DFT results

When SrGa₃Si (space group #107) is calculated with r²SCAN (remark: doubtful: two programs disagree under PBEsol), the volume is 20.7 Å³ per atom.
When NaK₂Cl₃ (space group #139) is calculated with r²SCAN+D3(BJ), the volume is 27.6 Å³ per atom.
We ran GGA-PBEsol on MgHg₂Zn₃S₆ (space group #156) and found that its volume is 21.7 Å³ per atom.
We ran r²SCAN on Hf₂GaN (space group #160) (at 2.5 GPa) and found that its volume is 15.2 Å³ per atom.
We ran PET-OMat-S (machine-learned potential) on VNi₂Pd (space group #123) and found that its volume is 12.5 Å³ per atom.
We ran HSE on scandium monogermanide (ScGe) (space group #63) and found that its volume is 19.0 Å³ per atom.
We ran r²SCAN on ordered Mg₀.₂₅Hg₀.₇₅O (space group #139) and found that its volume is 13.6 Å³ per atom.
We ran r²SCAN+rVV10 on Cs2PbBr6 (space group Fm-3m) and found that its volume is 35.7 Å³ per atom.
We ran HSE on Ba2TiMnSe6 (space group P-3m1) (+1.5% biaxial strain in the (0001) plane) (remark: not the ground state) and found that its volume is 26.8 Å³ per atom.
When Ba₂SrAl₂MoO₉ (space group #164) is calculated with r²SCAN+D3(BJ)-ATM, the volume is 11.9 Å³ per atom.
We ran vdW-DF-C09 on LuAuSTe (space group R-3m) and found that its volume is 25.3 Å³ per atom.
We ran PET-OMat-S+D3(BJ) (machine-learned potential) on Sr2H4SeS3 (space group Cm) and found that its volume is 21.7 Å³ per atom.
When ScPdCuGe₂ (space group #119) is calculated with SevenNet-l3i5 (machine-learned potential), the volume is 16.7 Å³ per atom.
When Y3NiAl4 (space group Im-3m) is calculated with PET-OMAD-S (machine-learned potential), the volume is 20.3 Å³ per atom.
We ran HSE on tantalum diphosphide (TaP₂) (space group #71) and found that its volume is 15.9 Å³ per atom.
We ran BEEF-vdW on Cd3ZnTe4 (space group Amm2) and found that its volume is 35.4 Å³ per atom.
When ordered Ta₂Si₀.₂₅Ge₀.₇₅ (space group #89) is calculated with HSE, the volume is 16.5 Å³ per atom.
When Ba2Mg2AlGa5 (space group C222) is calculated with r²SCAN, the volume is 23.8 Å³ per atom.
We ran GGA-PBEsol on KBaSb (space group F-43m) and found that its volume is 44.8 Å³ per atom.
When Ge₃S₂Se₄ (space group #156) is calculated with LDA, the volume is 20.4 Å³ per atom.
When KRbAuBr₃I (space group #6) is calculated with SevenNet-l3i5 (machine-learned potential), the volume is 41.5 Å³ per atom.
When W₈NbMo (space group #2) (-4.5% biaxial strain in the (001) plane) is calculated with PET-OMAD-S (machine-learned potential), the volume is 15.1 Å³ per atom.
We ran GGA-PBEsol on Al₂GeS (space group #122) (-1% biaxial strain in the (110) plane) and found that its volume is 21.5 Å³ per atom.
We ran HSE on Sc₃In₂Al₂N₇ (space group #166) and found that its volume is 10.8 Å³ per atom.